Ir2NiGe4, (001) film, ≈11-Å-thick layer with the outermost Ir substituted by Ru, indices in the ordered crystal's lattice basis
functional: optB88-vdW
electronic density of states near the Fermi level (within about 0.2 eV): 0.615 states/eV per atom

TiCu6GeSe8 in I-4m2, No. 119, neutral vacant Se site (VSe) (next to 3 Cu and 1 Ti), 32 atoms/cell
functional: DFT-LDA
electronic density of states near the Fermi level (within about 0.4 eV): 0.430 states/eV per atom

ordered ScSi0.5Ge0.5 in Pm, No. 6
functional: RPA@r2SCAN
excess enthalpy over a mechanical mixture of Cmcm ScSi and Cmcm ScGe: 5.505 meV atom⁻¹

Hg3ZrSe2Cl6 in P2_1/c, No. 14, Ga substitutional on Hg (GaHg) (site 1 of 2), x_Ga = 8.33%
functional: r2SCAN+D3(BJ)
net magnetic moment of the simulation cell (spin only): 1 μB
highest spin magnetic moment among all atomic sites: 0.254 μB